First-principles data

Task: estimate the ωB97X-D3(BJ) result for the reactant complex of the gas-phase reaction Si(CH3)3(NHSi(CH3)3) + Si(NH2)(OSiH3)3 → Si(CH3)3(NH2) + Si(CH3)3(NHSi(OSiH3)3) (singlet; second reactant: a molecular model of an amino group on oxide; surface modeled: silicon oxynitride).
Answer: Si-N distance (shorter bond that the reaction breaks) 1.69 Å, Si-N Mayer bond order (shorter bond that the reaction breaks) 1.29, Si-N distance (longer bond that the reaction breaks) 1.74 Å, Si-N Mayer bond order (longer bond that the reaction breaks) 1.03, Si–N distance for the shorter bond formed in the reaction 3.76 Å and bond order from Mayer analysis of the shorter Si–N bond formed on going from reactants to products 0.00

Task: estimate the r2SCAN result for an In atom (bonded to 6 O; 2.81 Å from the defect) at interstitial H (charge +1; as a hydroxyl; nearest metals In at 2.8 Å, Zn at 2.8 Å, In at 2.9 Å, Ga at 3.4 Å and In at 3.7 Å) in a-In–Ga–Zn–O with cation ratio In:Ga:Zn = 10:1:1 (remark: not checked against measurements; a learned potential made the glass; includes a lasting rearrangement of the glass; without the cell's charged background, about 0.2 eV higher per unit of positive charge; with the core hole its sign may differ).
Answer: initial-state ΔBE(In 1s) vs. the In mean in the defect-free film -0.30 eV and In 1s binding energy shift in the initial-state approximation, relative to the same atom without the defect -0.11 eV

Q: What does B3LYP-D4/C-PCM give for the second intermediate formed as aqueous H<sub>2</sub>O<sub>2</sub> oxidizes the In-P bond of In(OH)<sub>2</sub>(H<sub>2</sub>O)-PH<sub>2</sub> (cluster model of InP) (2 further explicit waters, etchant at 1 mol/L, multistep oxidation; at this point: with the bond whole and a new group other than water on the metal after the oxidant has split)?
A: The internuclear distance of the scissile In–P bond to the leaving group is 2.552 Å.

Q: What does r²SCAN on r²SCAN+rVV10 geometries give for a C atom (bonded to 3 H and Si; one of 3 alike) of intact adsorbed SiMe3Cl on bare, unpassivated (1-102) surface of the α polymorph of Al<sub>2</sub>O<sub>3</sub> (areal coverage of 0.82 per square nanometer) (remark: at best metastable, as a reacted form is lower)?
A: The ground-state q<sub>Bader</sub>(C) is -0.70 e, the final-state partial charge on C from Bader analysis, including the charge of the core hole is -1.39 e, the Bader electrons gained by the adsorbate upon core-hole creation (overestimates the charge transfer) is 0.08 and the max–min spread in initial-state C 1s chemical shifts among like atoms is 0.15 eV.